* the gas-phase dissociation Zn(OSiMe3)2⁻ → Zn(OSiMe3) + OSiMe3⁻: ωB97M-V//ωB97X-D3(BJ) (remark: not checked against measurements) dissociation energy D_0 2.27 eV
* gas-phase dissociation ZrMeF⁺ → ZrMe + F⁺: ωB97M-V//ωB97X-D3(BJ) (remark: not checked against measurements; a ground state's spin is unsure) dissociation energy D_0 17.50 eV
* gas-phase dissociation Et2S⁺ → CH3CH2SCH2⁺ + CH3, parent molecule: diethyl sulfide: ωB97M-V//ωB97X-D3(BJ) (remark: not checked against measurements) dissociation energy D_0 1.95 eV
* gas-phase dissociation BF3(NCMe)⁺ (in loosely held pieces) → BF3⁺ + MeCN, NCMe: acetonitrile: ωB97M-V//ωB97X-D3(BJ) (remark: not checked against measurements; unsure, as CCSD(T) disagrees) dissociation energy D_0 3.61 eV
* gas-phase dissociation Mo(O)MeCl⁻ → Mo(O)Me + Cl⁻: ωB97M-V//ωB97X-D3(BJ) (remark: not checked against measurements) dissociation energy D_0 2.72 eV
* SiH2FBr⁻(g) → SiH2F(g) + Br⁻(g): ωB97M-V//ωB97X-D3(BJ) (remark: not checked against measurements) dissociation energy D_0 0.96 eV
* gas-phase dissociation Si(nPr)(OMe)2⁻ → Si(nPr)(OMe)⁻ + OCH3: ωB97M-V//ωB97X-D3(BJ) (remark: not checked against measurements) dissociation energy D_0 4.41 eV
* the gas-phase dissociation SnHI2⁺ → SnI2⁺ (rearranged) + H: ωB97M-V//ωB97X-D3(BJ) (remark: not checked against measurements) dissociation energy D_0 2.37 eV
* fragmentation of gaseous CHF3⁺ to CF3⁺ and a neutral H atom: ωB97M-V//ωB97X-D3(BJ) (remark: not checked against measurements) dissociation energy D_0 -0.02 eV
* gas-phase dissociation InMe2(SiCl3)⁺ → InMe2 + SiCl3⁺: ωB97M-V//ωB97X-D3(BJ) (remark: not checked against measurements) dissociation energy D_0 2.38 eV
* TeOF2⁻(g) → TeOF(g) + F⁻(g): ωB97M-V//ωB97X-D3(BJ) (remark: not checked against measurements) dissociation energy D_0 2.83 eV
* dissociation of MoBr(CO)2⁻ into Mo(CO)2⁻ and Br in the gas phase: ωB97M-V//ωB97X-D3(BJ) (remark: not checked against measurements; unsure, as CCSD(T) disagrees) dissociation energy D_0 5.04 eV
* gas-phase reaction NbO(OH)⁻ → NbO⁻ + OH: ωB97M-V//ωB97X-D3(BJ) (remark: not checked against measurements; a ground state's spin is unsure) dissociation energy D_0 4.61 eV
* fragmentation of gaseous VCl3(SH)⁺ to VCl2(SH)⁺ and a neutral Cl atom: ωB97M-V//ωB97X-D3(BJ) (remark: not checked against measurements; the double hybrid and the other functionals disagree; unsure, as CCSD(T) disagrees) dissociation energy D_0 2.85 eV
* gas-phase dissociation GeMe(NH2)⁻ → GeMe⁻ + NH2: ωB97M-V//ωB97X-D3(BJ) (remark: not checked against measurements; more diffuse functions might bind the anion more; the ion is at best metastable) dissociation energy D_0 2.96 eV
* Si(CF3)Cl⁻(g) → Si(CF3)(g) + Cl⁻(g): ωB97M-V//ωB97X-D3(BJ) (remark: not checked against measurements) dissociation energy D_0 2.65 eV
* the gas-phase dissociation C2F3⁻ → CF2⁻ + CF, parent molecule: trifluorovinyl radical: ωB97M-V//ωB97X-D3(BJ) (remark: not checked against measurements) dissociation energy D_0 4.94 eV
* gas-phase dissociation Hacac⁻ → CH3C(CH)OH + CH3CO⁻, parent molecule: acetylacetone (enol): ωB97M-V//ωB97X-D3(BJ) (remark: not checked against measurements; more diffuse functions might bind the anion more; the ion is at best metastable; a dipole-bound anion wouldn't show in this basis) dissociation energy D_0 4.16 eV
* gas-phase dissociation ZrCl2(NMe2)⁺ → ZrCl2⁺ + NMe2: ωB97M-V//ωB97X-D3(BJ) (remark: not checked against measurements) dissociation energy D_0 4.47 eV
* gas-phase dissociation GaHMe⁻ → GaH + CH3⁻: ωB97M-V//ωB97X-D3(BJ) (remark: not checked against measurements) dissociation energy D_0 2.41 eV
* dissociation of IrClBr2⁻ into IrClBr⁻ and Br in the gas phase: ωB97M-V//ωB97X-D3(BJ) (remark: not checked against measurements; a ground state's spin is unsure) dissociation energy D_0 2.26 eV
* the gas-phase dissociation RuOCl4⁺ (rearranged) → RuCl4 + O⁺: ωB97M-V//ωB97X-D3(BJ) (remark: not checked against measurements; a ground state's spin is unsure) dissociation energy D_0 6.59 eV
* gas-phase dissociation Ge(allyl)2⁻ (rearranged) → Ge(allyl) + allyl⁻: ωB97M-V//ωB97X-D3(BJ) (remark: not checked against measurements) dissociation energy D_0 2.01 eV
* the gas-phase dissociation ZrCp(OH)2⁺ → ZrCp(OH) + OH⁺: ωB97M-V//ωB97X-D3(BJ) (remark: not checked against measurements) dissociation energy D_0 12.57 eV